{"compound": "Ni(001) on LiCl(001) (rock salt structure)", "method": "r2SCAN+rVV10 with HSE06 band edges", "n-type Schottky barrier height [eV]": 3.48}
{"compound": "Sn(100) bonded to Al2O3(11−20) (corundum type)", "method": "r2SCAN+rVV10 with HSE06 band edges", "n-type Schottky barrier height [eV]": 2.98}
{"compound": "Sc3CoC4/AlAs(001) stack", "method": "r2SCAN with HSE06 band edges", "remark": "this method failed its lab check", "n-type Schottky barrier height [eV]": 0.60, "p-type Schottky barrier height [eV]": 1.39}
{"compound": "aluminum impurity on the Si site at the 4H-SiC(0001)/Ti3SiC2(0001) interface", "system": "areal density 3.05 × 10¹⁴ cm⁻²", "method": "hybrid DFT (HSE06)", "remark": "the cell has a built-in field; a lone dopant may differ; an idealized interface; the same calculation in r2SCAN failed its lab check on Si and Ge", "Schottky barrier height for electrons [eV]": 2.37, "Φ_Bp [eV]": 0.76}
{"compound": "hexagonal MoN(10-11)/trigonal Si3N4(10-10) interface", "method": "r2SCAN+rVV10 with HSE06 band edges", "remark": "this method failed a lab check: a barrier's change between two metals on one substrate", "n-type Schottky barrier height [eV]": 4.44, "p-type Schottky barrier height [eV]": 1.71}
{"compound": "cubic YPt2(111)/orthorhombic Ag2SeO4(001) interface", "method": "r2SCAN+rVV10 with HSE06 band edges", "remark": "this method failed a lab check: a barrier's change between two metals on one substrate", "n-type Schottky barrier height [eV]": -0.10, "p-type Schottky barrier height [eV]": 2.13}
{"compound": "orthorhombic Co2Si(001)/tetragonal Bi2MgO6(101) interface", "method": "r2SCAN+rVV10 with HSE06 band edges", "remark": "this method failed a lab check: a barrier's change between two metals on one substrate", "n-type Schottky barrier height [eV]": -0.99, "p-type Schottky barrier height [eV]": 2.06}
{"compound": "GaTbO3/single-layer WSe2 insulator-semiconductor interface", "method": "r2SCAN with hybrid band edges", "remark": "a learned potential made the glass; this method failed its lab check; 4f levels left out", "electron tunneling barrier [eV]": 1.194, "hole tunneling barrier [eV]": 2.238}